K3La2PrS6 in C2/m, #12 | r²SCAN+rVV10 | hole mass along the b-axis 1.1 m0 | hole effective mass along a direction 23° from [101] 1.2 m0 | hole effective mass along a direction 18° from [10−1] 3.7 m0
BiZrTaO6 in P-31c | r²SCAN | ab-plane hole mass 0.58 m0 | effective hole mass along the crystallographic c axis 0.63 m0
Sr2FeTaO6 in P21/c, #14 | r²SCAN+U | hole mass along the b-axis 1.1 m0 | valence-band hole effective mass at an angle of 9° to a 1.3 m0 | valence-band hole effective mass at an angle of 9° to the reciprocal axis c* 4.0 m0
LuTa3O9 in P21/m, #11 | r²SCAN | hole mass along the b-axis 1.4 m0 | hole mass 6° off the c-axis 3.6 m0 | valence-band hole effective mass at an angle of 6° to the reciprocal axis a* 7.8 m0